crystal & space group & case & theory & result & lab value \\
\hline
SbSBr & Pnma & +2.4% biaxial strain in the (100) plane & LDA & energy relative to the unstrained cell 5.126 meV/atom; mean in-plane stress, positive in tension 1.277 GPa & - \\
tetragonal Mo$_{5}$Ge$_{3}$ & I4/mcm, no. 140 & biaxially strained by +1.6% in the (001) plane & revPBE & calculated band gap 0.00 eV & unstrained Mo5Ge3 (I4/mcm): band gap 0 eV (metallic, no gap) \\